Computed values

Task: estimate the OFR2 result for Cs2GeBr6 [Fm-3m].
Answer: theoretical smallest direct gap 1.214 eV

Task: estimate the r²SCAN+rVV10 result for the Pb<sub>Ta</sub> defect (site 2 of 2) in 6R-TaS<sub>2</sub> [R3m, No. 160] (1 out of 8).
Answer: substitution energy 5.0 eV

Q: What does rev-vdW-DF2 give for the Si<sub>Ge</sub><sup>0</sup> defect (site 3 of 6) in orthorhombic SnSi<sub>7</sub>Ge<sub>8</sub> [Pmm2, No. 25] (32-atom supercell)?
A: The theoretical widest gap near the Fermi level is 0.248 eV and the theoretical gap between filled and empty levels is 0.248 eV.

Q: What does r²SCAN give for Ag substituting for Pd in SrPdSi [P213] (1 in 16)?
A: The lattice constant a is 6.537 Å, the mean distance from the doped site to its 3 nearest neighbours is 2.460 Å and the change in volume per atom is 0.442 %.

Task: estimate the r²SCAN result for the (010) surface of Pb4SnS4Se [Imm2] (11.8 Å film).
Answer: electron affinity 3.0 eV

Q: What does OFR2 give for the V<sub>O</sub><sup>0</sup> defect (6-fold site) in tetragonal Ba<sub>3</sub>GaO<sub>5</sub> [I4/mcm, No. 140] (36 atoms per supercell, pure elements as reference) (remark: doubtful: it includes the strain energy of another functional's geometry)?
A: The formation energy is 0.5 eV.

Task: estimate the PBEsol result for Sc substituting for Ti in Ag2CuTiS4 [I-42m] (1 in 4).
Answer: substitution energy 0.0 eV

Q: What does r²SCAN+SOC give for a (100)-oriented surface of tetragonal HfAgGe<sub>2</sub> [P4/nmm, No. 129] (film thickness 7.7 Å) (remark: doubtful: it includes the strain energy of another functional's geometry)?
A: The surface energy is 1.6 J/m2.

Q: What does HSEsol give for the V<sub>Ga</sub><sup>0</sup> defect (10-fold site) in orthorhombic MnFe<sub>6</sub>Ga<sub>6</sub> [Immm, No. 71] (26-atom supercell)?
A: The density of states within about 0.4 eV of the Fermi level is 0.337 states/eV per atom, the spin polarisation near the Fermi level is -31.76 %, the net spin moment of the cell is 37.92 μB and the largest spin moment on one atom is 4.193 μB.

Task: estimate the sX-LDA result for a (010)-oriented surface of monoclinic Cs<sub>2</sub>NH<sub>5</sub> [Cm, No. 8] (film thickness 6.6 Å).
Answer: ionization potential 3.9 eV

Q: What does MACE-MPA-0 (machine-learned potential) give for the (001) surface of Sc5TiIn6 [Immm] (19.9 Å film)?
A: The surface energy is 1.0 J/m2.

Q: What does r²SCAN give for trigonal ZrNb<sub>2</sub>MoN<sub>4</sub> [P3m1, No. 156]?
A: The lattice constant a is 2.991 Å, the lattice constant c is 11.15 Å, the density is 8.248 g/cm³, the mean distance to the nearest neighbour is 2.191 Å and the shortest distance between two atoms is 2.134 Å.